{"formula": "TiCoGe", "sg": "#157", "xc": "r2SCAN", "remark": "doubtful: the run may have ended in a false, metastable or unconverged electronic or spin state", "density of states N(E) averaged over approximately EF ± 0.4 eV [states/eV per atom]": 0.642, "spin polarisation in the vicinity of the Fermi level [%]": -1.28, "largest on-site spin moment [μ_B]": 0.787}
{"formula": "Ca3Au4Ge2", "sg": "#12", "xc": "PET-OMAD-S (machine-learned potential)", "incompressibility [GPa]": 68}
{"formula": "YWB4", "sg": "#55", "case": "(010) face, 11.6 Å film", "xc": "r2SCAN", "average distance from each atom to its closest neighbor [Å]": 1.982, "separation of the film's two opposite outermost atomic planes [Å]": 10.03, "separation of the closest pair of atoms [Å]": 1.680}
{"formula": "In5SnSb3Te", "sg": "#1", "xc": "r2SCAN", "atomic volume [Å^3/atom]": 35.8}
{"formula": "Ra2ScSbO6", "sg": "#225", "xc": "revTPSS", "formation enthalpy [eV per atom]": -2.70}
{"formula": "MgPd3Cu2", "sg": "#164", "case": "(10-10) face, 11.1 Å film", "xc": "LDA", "density of states N(E) averaged over approximately EF ± 0.2 eV [states/eV per atom]": 0.265}
{"formula": "antiperovskite Sc3InN", "sg": "Pm-3m", "case": "Sn substituting for In, 1 in 7", "xc": "HSE06", "density of states N(E) averaged over approximately EF ± 0.4 eV [states/eV per atom]": 0.405}
{"formula": "BaHfP2", "sg": "#12", "xc": "r2SCAN+rVV10", "atomic volume [Å^3/atom]": 24.3}
{"formula": "Ni3Cu5", "sg": "#65", "xc": "PET-OMat-S (machine-learned potential)", "incompressibility [GPa]": 167}
{"formula": "IrTe5", "sg": "C2/m", "xc": "r2SCAN", "separation of the closest pair of atoms [Å]": 2.674}
{"formula": "Y6In2N", "sg": "#225", "case": "indium-site thallium, 1 in 8", "xc": "r2SCAN", "a-axis lattice constant [Å]": 9.714, "mean distance between the dopant and its 12 nearest neighbours [Å]": 3.442, "volumetric strain based on volume per atom [%]": -0.033}
{"formula": "In2Ga2P3As", "sg": "#6", "case": "neutral phosphorus vacancy (site 6 of 6), 32-atom cell, from the pure elements", "xc": "PET-OMat-S (machine-learned potential)", "energy of formation [eV]": 2.07}
{"formula": "roterbärite (CuPdBiSe3)", "case": "(001) face, 13.3 Å film", "xc": "r2SCAN+D3(BJ)-ATM+SOC", "remark": "doubtful: it includes the strain energy of another functional's geometry", "surface energy per unit area [J m⁻²]": 0.37}
{"formula": "InAl4P2As3", "sg": "#44", "xc": "HSE06", "a-axis lattice constant [Å]": 4.016, "unit-cell parameter b [Å]": 4.016, "unit cell dimension c [Å]": 28.41, "ρ [g/cm3]": 3.694, "average distance from each atom to its closest neighbor [Å]": 2.441, "separation of the closest pair of atoms [Å]": 2.401}
{"formula": "Cs2CaCd2S4", "sg": "C2/m", "xc": "MS1", "remark": "doubtful: it includes the strain energy of another functional's geometry", "formation enthalpy [eV per atom]": -1.25}
{"formula": "Ti2MoGa2", "sg": "#127", "xc": "r2SCAN", "formation enthalpy [eV per atom]": -0.41}
{"formula": "Ca5Ga", "sg": "#123", "case": "(110) face, 10.6 Å film", "xc": "r2SCAN+D4", "remark": "doubtful: it includes the strain energy of another functional's geometry", "surface energy per unit area [J m⁻²]": 0.56}
{"formula": "SrPdCuAsSb", "sg": "#129", "case": "(100) face, 6.8 Å film", "xc": "vdW-DF3-opt1", "electron work function [eV]": 4.10}
{"formula": "KMnF3", "case": "(100) film, about 9 Å thick, with Br for the outermost F", "xc": "LDA", "electron affinity χ [eV]": 4.12}
{"formula": "ZrTa5Ru8Ga2", "sg": "#10", "xc": "PBEsol", "atomic volume [Å^3/atom]": 15.1}
{"formula": "CuCoCr4S8", "sg": "F-43m", "case": "neutral S vacancy (next to 1 Co and 3 Cr), 28-atom cell, from the pure elements", "xc": "r2SCAN", "energy of formation [eV]": 2.78}
{"formula": "Hg3ZnSe4", "sg": "I-42m", "case": "(100) surface, 12.0 Å film", "xc": "PBEsol", "surface energy per unit area [J m⁻²]": 0.46}
{"formula": "Pt3In4", "sg": "R-3m", "case": "Cd substituting for In (7-fold site), 1 in 16", "xc": "r2SCAN+SOC", "density of states N(E) averaged over approximately EF ± 0.4 eV [states/eV per atom]": 0.393}
{"formula": "NbSnS3Se", "sg": "#156", "case": "tin-site lead (next to 6 S), 1 in 6", "xc": "BEEF-vdW", "remark": "doubtful: it includes the strain energy of another functional's geometry", "energy of substitution [eV]": 1.48}